First-principles data

Calculations on InGa5B2P8 in R3m with DFT-r2SCAN (remark: doubtful: the gap is so narrow that the bands may be inverted) yield a m_h* (harmonic average over directions) of 0.355 m₀. With PBEsol+D3, we obtain for Al3AsIn3P5 in Cm (remark: doubtful: it includes the strain energy of another functional's geometry) a formation energy per atom of -0.4 eV/atom. With r2SCANh, we obtain for GeSi2 in Imm2 a calculated energy gap of 1.2 eV. With DD-r2SCANH, we obtain for BrFrI2K2 in Cm a calculated energy gap of 6.3 eV. With DFT-PBEsol, we obtain for Cd2Mg2STe3 in P3m1 a V/N of 31 A^3/atom. Calculations on CdCsKO2 in C2/m with WC yield an average electron effective mass of 0.29 m₀. Calculations on AlInNa2S3Se in P1 with DFT-PBEsol yield a calculated lowest direct band-gap energy E_dir of 2.409 eV. With r2SCAN+D4, we obtain for ordered In0.5Ga0.5Te in R-3m a V/N of 27 A^3/atom. With DFT-PBEsol, we obtain for Cs4GaBr5 in I4 a lowest Γ-point phonon frequency excluding acoustic modes (imaginary reported as negative) of 27.46 cm^-1, an average electronic part of the relative permittivity of 3.031, a static refractive index n(0) averaged over directions of 1.741 and a double refraction (n_e − n_o) of -0.026. With DFT-PBEsol, we obtain for CoFe2RuSi4Sr2 in C222 a density of states N(E) averaged over approximately E_F ± 0.2 eV of 0.641 states/eV per atom, a Hill shear modulus of 66.55 GPa, a polycrystalline Young's modulus (Hill) of 158.5 GPa, a Poisson's ratio (Voigt–Reuss–Hill average) of 0.191, a longitudinal sound velocity v_l (polycrystalline) of 5.568 km/s and a transverse elastic wave velocity in the polycrystal of 3.443 km/s. With revTPSS, we obtain for Ti2MoPd in P4/mmm a formation energy per atom of -0.4 eV/atom. Calculations on InGaZnO4 in R3m (-2% uniaxial strain along [0001]) with DFT-r2SCAN yield an avg. transverse strain ε_T of 0.664 %. Calculations on α-SSn in Pnma ((010)-plane biaxial strain: +2.4%, cell clamped out of plane) with DFT-r2SCAN yield a lowest Γ-point phonon frequency excluding acoustic modes (imaginary reported as negative) of 33.64 cm^-1. Calculations on stannite Cu2ZnGeSe4 in I-42m with MACE-MPA-0 (machine-learned potential) (remark: without LO-TO splitting) yield a maximum zone-center phonon frequency (no LO-TO splitting) of 243 cm^-1. With DFT-HSE06, we obtain for stannite Cu2HgSiTe4 in I-42m (+3% biaxial strain parallel to (110)) a V/N of 29 A^3/atom. Calculations on As3PTe6 in Cm with HSE06+D3(BJ) yield a m_h* (harmonic average over directions) of 0.132 m₀ and a ΔH_mix relative to As2Te3 (C2/m) and P2Te3 (C2/m) of 6.014 meV per atom. With DFT-PBEsol, we obtain for In2N4ScY in P4mm (-2% uniaxial strain parallel to [001]) a V/N of 13 A^3/atom. With DD-r2SCANH, we obtain for ScAl3N4 in P3m1 (-2% biaxial strain in the (0001) plane) a calculated lowest direct band-gap energy E_dir of 4.692 eV. With MACE-MPA-0 (machine-learned potential), we obtain for Ag3Al2Sr in P6/mmm a Γ-point frequency of the computational cell's topmost phonon branch of 253.9 cm^-1. Calculations on Ga2Se3TeTl2 in R3m (+0.8% biaxial strain parallel to (0001)) with rVV10 yield a strain energy E_s of 0.780 meV per atom and a mean in-plane stress σ_∥ (positive = tensile) of 0.506 GPa. With DFT-PBEsol, we obtain for InSnSb in P3m1 (+1.5% uniaxial strain along [0001]) a V/N of 29 A^3/atom. With PBEsol+DMFT, we obtain for MnNi3S4 in P-43m a largest persistent d-electron local moment in the paramagnet of 0.130 Bohr magnetons, a maximum equal-time d-shell moment of 1.992 Bohr magnetons and a m*/m_band of 1.349. With DFT-HSE06, we obtain for AsGa2In2P2Sb in P2 an avg. distance from As to its 4 NNs of 2.563 Å and an avg. distance from Sb to its 4 NNs of 2.667 Å. Calculations on PdV4Zn in P4/mmm with DFT-HSE06 yield a calculated energy gap of 0.0 eV.